First-principles data

We ran WC on orthorhombic Hf₂SnSiO₈ in Cmm2, orthorhombic and found that its directionally averaged hole effective mass (harmonic mean) is 1.991 mₑ. When AcZn2PN4 in I-42m is calculated with TASK, the directionally averaged hole effective mass (harmonic mean) is 0.758 mₑ. When tetragonal CuAl₃P₂Te₂ in P4̄m2, tetragonal is calculated with HISS (remark: doubtful), the directionally averaged hole effective mass (harmonic mean) is 0.564 mₑ. We ran DFT-PBEsol on K4Rb2Au4BrCl in I-4m2 (remark: doubtful: the gap is so narrow that the bands may be inverted) and found that its directionally averaged hole effective mass (harmonic mean) is 0.240 mₑ. We ran DFT-PBEsol on rhombohedral Ir₄P₄TeS₃ in R3, rhombohedral and found that its directionally averaged hole effective mass (harmonic mean) is 0.616 mₑ, its Hill shear modulus is 121.2 GPa, its Young's modulus (Voigt–Reuss–Hill average) is 301.9 GPa, its highest Γ-point phonon frequency of the simulation cell is 452.4 cm⁻¹, its ΔE_mix vs. P213 IrPTe and P213 IrPS is 74.06 meV per atom and its Poisson's ratio (Voigt–Reuss–Hill average) is 0.246. When monoclinic PbCdBr₂I₂ in C2/m, monoclinic is calculated with rVV10 (remark: doubtful), the directionally averaged hole effective mass (harmonic mean) is 0.736 mₑ. When rhombohedral Ba₃Lu₄O₉ in R32, rhombohedral is calculated with r2SCAN+D3(BJ), the directionally averaged hole effective mass (harmonic mean) is 1.048 mₑ. We ran r2SCAN+rVV10 on monoclinic LiAuAs₂ in C2/m, monoclinic (remark: doubtful: the gap is so narrow that the bands may be inverted) and found that its directionally averaged hole effective mass (harmonic mean) is 0.295 mₑ. We ran DFT-HSE06 on tetragonal LiAgZnGeTe₄ in I4̄, tetragonal and found that its directionally averaged hole effective mass (harmonic mean) is 0.295 mₑ and its ΔE_mix vs. I4̄2m Li₂ZnGeTe₄ and I4̄2m Ag₂ZnGeTe₄ is -2.253 meV per atom. We ran DFT-r2SCAN on rhombohedral Ba₃Sc₄O₉ in R3̄m, rhombohedral and found that its directionally averaged hole effective mass (harmonic mean) is 1.248 mₑ. When tetragonal InGa₂AlSb₄ in P4̄2m, tetragonal is calculated with r2SCAN+rVV10, the directionally averaged hole effective mass (harmonic mean) is 0.094 mₑ. When tetragonal KCd₂InSe₄ in I4̄2m, tetragonal is calculated with DFT-r2SCAN, the directionally averaged hole effective mass (harmonic mean) is 0.474 mₑ.